Simulation summary

BiPaO4 in I41/amd / PBEsol, on the structure from r2SCAN / electronic dielectric constant calculated with PBEsol: 7.08
AgSb2Se3Cl in P21/m / PBEsol, on the structure from r2SCAN+rVV10 / electronic dielectric constant calculated with PBEsol: 15.64
CsHgScSe3 in Cmcm / PBEsol, on the structure from r2SCAN+rVV10 / electronic dielectric constant calculated with PBEsol: 7.32
rubidium dititanate in C2/m / PBEsol, on the structure from HSE06 / electronic dielectric constant calculated with PBEsol: 3.6
Cs2O2 in Immm / PBEsol, on the structure from HSE06 / electronic dielectric constant calculated with PBEsol: 3.21